| crystal | symmetry | system | functional | remark | result |
|---|---|---|---|---|---|
| ScAl7N8 | Cm | Gd on Al's site, an ordered alloy, on the 2a site with 4 N neighbours at a mean 1.91 Å | HSE06 | this charge state isn't settled | nearest-neighbour distance dNN of Gd (neighbour: N), charge +1 2.18 Å; off-center displacement of Gd (charge state +1) 0.14 Å; nearest-neighbour distance dNN of Gd (neighbour: N), charge 0 2.21 Å; off-center displacement of Gd (charge state 0) 0.04 Å |
| amorphous InZnO_x (In/Zn = 1/1) | - | In atom (bonded to 5 O and 1 H; to 6 O without the defect; 2.00 Å from the defect) at an O vacancy holding one H (charge +1; as H on metal; the missing O was bonded to 1 In and 3 Zn; nearest metals Zn at 2.0 Å, In at 2.2 Å, Zn at 2.3 Å, In at 3.0 Å and Zn at 3.1 Å) | r2SCAN | such values missed their lab check, which had only other elements; a learned potential made the glass; includes a lasting rearrangement of the glass | nuclear quadrupole interaction constant C_Q(¹¹⁵In) -132 MHz; electric-field-gradient (EFG) asymmetry η 0.61 |
| Mo(110) covered by half a monolayer of O in 3-fold hollow sites with (2×1) periodicity | - | band of the symmetric Mo-S stretch of SH bonded to three Mo (one mode per cell) at the reacting site after the step H2S → SH* + H* (H2S dissociates at a bond to H), in-plane cell area of 1.1 nm² | r²SCAN+rVV10 | the product may have lower forms | d_avg of the bonds involved in the stretching mode 2.506 Å; Cartesian spring constant between the bonded atoms along the internuclear axis 5.1 eV/Å² |
| amorphous indium gallium zinc oxide with an atomic ratio of In:Ga:Zn = 2:1:3 | - | O atom (bonded to 1 In and 2 Zn; 3.88 Å from the defect) at an O vacancy (charge 0; the missing O was bonded to 2 In and 1 Zn; nearest metals In at 2.0 Å, Zn at 2.3 Å, In at 2.6 Å, Zn at 2.6 Å and In at 3.0 Å) | r2SCAN | not checked against measurements; a learned potential made the glass; it may ionize in a larger cell; with the core hole its sign may differ | initial-state O 1s binding energy relative to the average for oxygen in the defect-free film -0.49 eV; O 1s BE shift (initial state only, same atom, defective minus pristine) -0.05 eV |
| low-density amorphous structure of InGaZnO4 at 5.24 grams per cubic centimetre | - | O atom (bonded to 1 In and 2 Ga; to 1 In, 2 Ga and 1 Zn without the defect; 2.42 Å from the defect) at an O vacancy (charge +2; the missing O was bonded to 1 In, 1 Ga and 1 Zn; nearest metals Ga at 2.4 Å, In at 2.5 Å, Zn at 2.6 Å, Ga at 2.8 Å and Zn at 3.3 Å) | r2SCAN | such values missed their lab check; a learned potential made the glass | ¹⁷O C_Q 4.78 MHz; electric-field-gradient (EFG) asymmetry η 0.65 |
| O_i in the interface region of Al2O3 on As-terminated In0.5Ga0.5As(001) | - | 0.4 Å into the In0.5Ga0.5As from interface 1, the upper As-terminated (001) face of In0.5Ga0.5As against Al2O3, bonded to 3 Al at charge 0, bonded to 3 Al at charge -2 | HISS | one site in one model; shallow levels aren't counted; the defect moves or rebonds away from this site; its depth differs with its charge | thermodynamically stable charge state for EF at the In0.5Ga0.5As valence band maximum -1 e; equilibrium charge state with EF at the conduction band edge of In0.5Ga0.5As -2 e |
| SiO2/GaN (polar faces) | - | O atom (bonded to 1 Si at 1.60 Å and 1 Ga at 1.80 Å with an angle of 119°; 5.8 Å from the defect's centre; 1.1 Å into the amorphous SiO2 from the interface at the Ga face (0001) of GaN) at an O vacancy with added H (charge +1; 0.9 Å into the amorphous SiO2 from the interface at the Ga face (0001) of GaN) in a stack | PBEsol ΔSCF on HSE06 geometries | atoms' shifts narrowly missed their lab check; one small model of the interface | EB(O 1s, with defect) − EB(O 1s, same atom without defect) 0.26 eV; O 1s binding-energy shift excluding final-state screening, vs. the same atom with no defect 0.28 eV; contribution of final-state screening to the oxygen 1s XPS shift compared with the same atom without the defect -0.02 eV |
| substitutional C at the S site in a freestanding 2H-MoS2 monolayer under a compressive biaxial strain of 2% | - | - | HSE06 | such values missed their lab check | (0/−) CTL above the VBM 1.41 eV; (0/−) CTL below the CBM 1.09 eV; (0/-1) charge transition level relative to the vacuum level -4.88 eV; (−/2−) CTL above the VBM 2.87 eV; (−/2−) CTL below the CBM -0.37 eV; (-1/-2) charge transition level relative to the vacuum level -3.41 eV |